DFT results

* Ir in place of one Al atom in the top plane of the Al-terminated NiAl(100) surface: BEEF-vdW on rescaled rev-vdW-DF2 geometries (remark: the same calculation in rev-vdW-DF2 missed its lab check on pure metals) solute segregation energy (zero at the corresponding site 5.7 Å deep, negative where this site is more stable) -1.45 eV
* Ag substituting for one Si atom at a depth of 2.3 Å in Mo/Si-terminated tetragonal MoSi2(110): RPBE on rescaled rev-vdW-DF2 geometries (remark: the same calculation in rev-vdW-DF2 missed its lab check on pure metals; reference state: run without spin, though it may be magnetic) solute segregation energy (zero at the corresponding site 4.5 Å deep, negative where this site is more stable) 0.03 eV
* AlN (aluminium nitride) [F-43m], carbon replacing aluminum at the intrinsic stacking fault on the (111) plane, charge state +1: r2SCAN (VASP) (remark: not checked against measurements; uncertain by about 0.02 eV from the potential step across the fault) dopant segregation energy at the site closest to the fault plane, taken from the side of the polar fault with the lower dopant energy, negative values meaning segregation is favored 0.153 eV, minimum segregation energy over sites near the planar fault, for the side of the polar fault on which the defect has the lower energy, negative if bound to the fault 0.010 eV
* Pd in place of one Si atom in the top plane of the Si-terminated IrSi(011) surface, axes b < a < c: rev-vdW-DF2 (remark: this method missed its lab check on pure metals; reference state: a whole plane shifted sideways, so it may depend on the slab's size) solute segregation energy (zero at the corresponding site 4.5 Å deep, negative where this site is more stable) -1.11 eV
* ZrN (zirconium(III) nitride) [Fm-3m], boron on a nitrogen site at a coherent twin boundary on (111) passing through the cation plane: RPBE on r2SCAN geometries (remark: not checked against measurements; the reference site may not be converged) segregation energy at the site closest to the fault plane (negative = bound) 0.024 eV, segregation energy at the lowest-energy site near the fault (negative = bound) -0.053 eV
* Pt (platinum) [Fm-3m], Ir substituting for Pt at the unstable stacking fault for 1/6[11-2] slip on (111): PBEsol on r2SCAN geometries (remark: not checked against measurements) segregation energy at the site closest to the fault plane (negative = bound) 0.031 eV, segregation energy at the lowest-energy site near the fault (negative = bound) -0.022 eV
* Ta in place of one Co atom in the top plane of the Co/Si-terminated CoSi2(110) surface: r2SCAN+rVV10 on rescaled rev-vdW-DF2 geometries (remark: the same calculation in rev-vdW-DF2 missed its lab check on pure metals; reference state: metastable, as the impurity lies lower away from the site) solute segregation energy (zero at the corresponding site 3.8 Å deep, negative where this site is more stable) -1.26 eV
* N_Sc defect in the topmost plane of the Sc-terminated (010) surface of ScSi, cell axes ordered c < a < b, N displaced from the lattice site after relaxation: RPBE on rescaled rev-vdW-DF2 geometries (remark: the same calculation in rev-vdW-DF2 missed its lab check on pure metals; metastable, as the impurity lies lower away from the site; reference state: run without spin, though it may be magnetic; reference state: metastable, as the impurity lies lower away from the site) solute segregation energy (zero at the corresponding site 4.8 Å deep, negative where this site is more stable) -1.36 eV